Computed values

With r2SCAN, we obtain for Y6Pd5Pt in Cmmm a worst-axis resistivity scaling figure of merit ρ_0 × λ of 11.4 ×10⁻¹⁶ Ω m².
Calculations on Nb₅Mo₄Rh in P4/mmm, #123 with r2SCAN yield an elastic constant C11 of 374 GPa, an elastic constant C12 of 166 GPa, an elastic constant C13 of 141 GPa, an elastic constant C33 of 388 GPa, an elastic constant C44 of 54.4 GPa and an elastic constant C66 of 61.1 GPa.
With r2SCAN, we obtain for AuNpN in P4/nmm, #129 a N 2p orbital occupancy per atom of 3.6 and a N 2p-band center vs. E_F (occupied states) of -3.58 eV.
Calculations on Ba₂IrGa₂ in R3̄m, #166 with r2SCAN+rVV10 yield a density of 6.50 g/cc.
Calculations on NaTeI4 in I-4m2 with r2SCAN+rVV10 yield a calculated band gap of 0.00 eV.
Calculations on K3CeBr6 in P21/c with r2SCAN+U yield a magnetization of 0.031 T.
Calculations on BaRhAl₉ in P6₃/mmc, #194 with r2SCAN yield a ⟨V_Bader⟩(Ba) of 25.8 Å³, a ⟨V_Bader⟩(Rh) of 36.9 Å³ and a ⟨V_Bader⟩(Al) of 16.1 Å³.
Calculations on BaPtIn in C2/m, #12 with r2SCAN yield an average net Bader charge per Ba atom of 1.26 e, an average net Bader charge per Pt atom of -1.18 e and an average net Bader charge per In atom of -0.07 e.
With r2SCAN, we obtain for Y₃FePt₁₂ in P4/mmm, #123 a largest local spin moment inside an integration sphere of 3.64 μB.
With r2SCAN, we obtain for RhPd2Au in R-3m a magnetization of 0.38 T and a spin polarization at the Fermi level of -57 %.
With r2SCAN+rVV10, we obtain for Ag₃IBr₆ in P2₁, #4 an average net Bader charge per Ag atom of 0.53 e, an average net Bader charge per I atom of 0.61 e and an average net Bader charge per Br atom of -0.37 e.
With r2SCAN, we obtain for Ruddlesden-Popper SrLa₂Al₂O₇ in I4/mmm, #139 an effective mass of conduction electrons within the a–b plane of 0.72 m₀ and an electron effective mass along c of 2.3 m₀.
With r2SCAN+U, we obtain for Na₂TlFeF₆ in R3, #146 a first-neighbor distance r(Fe–F) of 1.93 Å, a first-neighbor distance r(Na–F) of 2.22 Å and a first-neighbor distance r(Tl–F) of 2.58 Å.
With r2SCAN, we obtain for Ni₄Rh₃Zn in I4/mmm, #139 a ⟨V_Bader⟩(Ni) of 10.9 Å³, a ⟨V_Bader⟩(Rh) of 14.7 Å³ and a ⟨V_Bader⟩(Zn) of 10.8 Å³.
Calculations on TaVRuGa in F4̄3m, #216 with r2SCAN yield an average net Bader charge per Ta atom of 0.80 e, an average net Bader charge per V atom of 0.69 e, an average net Bader charge per Ru atom of -1.36 e and an average net Bader charge per Ga atom of -0.13 e.
With r2SCAN, we obtain for Ca₆Cu₂Al in Immm, #71 a C_abs/V of a small sphere in water (400–700 nm) of 41 μm²/μm³ and a C_abs/V of a small sphere in water (700–1350 nm) of 6.4 μm²/μm³.
With r2SCAN shifted to the HSE06 gap, we obtain for La₂ScAlO₆ in P2₁/c, #14 a refractive index (589 nm, nearly ⊥ ab plane) of 2.07, a refractive index along the b axis at 589 nm of 2.08 and a refractive index for 589 nm light polarised at an angle of 5° to the a-axis of 2.11.
Calculations on MnSnF₄ in C2/c, #15 with r2SCAN+U yield a K_0 of 66 GPa.
Calculations on Ca₆Ga₂NF in Fm3̄m, #225 with r2SCAN yield a d(log moment)/d(log volume) of -0.16 and a bulk modulus B of 46.3 GPa.
Calculations on La₃Cu₂Sn₄ in C2/m, #12 with r2SCAN yield a N_5d(E_F) of La in states/(eV·La atom) of 0.98, a N_4f(E_F) of La in states/(eV·La atom) of 0.054, a N_3d(E_F) of Cu in states/(eV·Cu atom) of 0.081, a N_5s(E_F) of Sn in states/(eV·Sn atom) of 0.016 and a N_5p(E_F) of Sn in states/(eV·Sn atom) of 0.16.
Calculations on Ca2Ni3IrGe4 in P-4m2 with r2SCAN yield a first-neighbor distance r(Ni–Ge) of 2.37 Å, a first-neighbor distance r(Ir–Ge) of 2.45 Å and a first-neighbor distance r(Ca–Ni) of 3.08 Å.
With r2SCAN, we obtain for Ba₂IrPdGe in P4/nmm, #129 a Ba 5p orbital occupancy per atom of 6.0, a Ba 5p-band center vs. E_F (occupied states) of -13.96 eV, an Ir 5d orbital occupancy per atom of 8.2, an Ir 5d-band center vs. E_F (occupied states) of -3.10 eV, a Pd 4d orbital occupancy per atom of 9.7 and a Pd 4d-band center vs. E_F (occupied states) of -2.85 eV.
With r2SCAN, we obtain for Pd4Pt3Ga in C2/m a L* of 85, a redness (a*) of 0.00, a CIE 1976 b* coordinate of 4 and a C* (CIELAB color) of 4.
With r2SCAN, we obtain for Mg₅Ag₄Ge in P4/mmm, #123 a wavelength of the dip in reflectivity of 660 nm and a dip reflectance of 75 %.
With r2SCAN, we obtain for BaSnB₁₂ in Fm3̄m, #225 an electron effective mass for density of states calculations of 0.66 m₀, a N_c at 300 K of 1.3e+19 per cm³, an E_CB2 − E_CB1 of 1.34 eV, an effective mass of a hole (m*_h) of 0.33 m₀, a m_dh* of 1.2 m₀ and a valence band effective density of states N_v at 300 K of 3.4e+19 per cm³.
Calculations on La₂Rh₂Al₃ in C2/m, #12 with r2SCAN yield a L* of 78, a redness (a*) of 1, a CIE 1976 b* coordinate of 3 and a C* (CIELAB color) of 3.
With r2SCAN+rVV10, we obtain for NH₄(HF)₄F in I4₁/a, #88 an electron effective mass for density of states calculations of 0.62 m₀, a N_c at 300 K of 1.2e+19 per cm³, an E_CB2 − E_CB1 of 2.96 eV, an effective mass of a hole (m*_h) of 34 m₀, a m_dh* of 33 m₀ and a valence band effective density of states N_v at 300 K of 4.8e+21 per cm³.
Calculations on CsCu₂SnCl₈ in P1̄, #2 with r2SCAN+rVV10 yield a net magnetic moment μ of 0.00 μB/atom.
Calculations on V₂Te₃ in C2/m, #12 with r2SCAN+rVV10 yield a modulus of rigidity (G) of 34.3 GPa, a Young's modulus of 85.2 GPa, a Poisson's ratio ν of 0.24, a density of 6.62 g/cc, a bulk modulus B of 54.0 GPa and a universal anisotropy of 0.77.
Calculations on KCmSiSe₄ in P2₁, #4 with r2SCAN+rVV10 yield a formation enthalpy of -1.39 eV atom⁻¹.
With r2SCAN, we obtain for Sc₇Ir₂Se₂ in Imm2, #44 an optical reflectivity R at 450 nm of 34 %, an optical reflectivity R at 550 nm of 38 %, an optical reflectivity R at 633 nm of 45 % and an optical reflectivity R at 650 nm of 46 %.
With r2SCAN, we obtain for Ba2Ir3Al9 in Cmcm a Ba 5p orbital occupancy per atom of 5.9, a Ba 5p-band center vs. E_F (occupied states) of -13.14 eV, an Ir 5d orbital occupancy per atom of 8.2, an Ir 5d-band center vs. E_F (occupied states) of -2.89 eV, an Al 3p orbital occupancy per atom of 2.3 and an Al 3p-band center vs. E_F (occupied states) of -3.46 eV.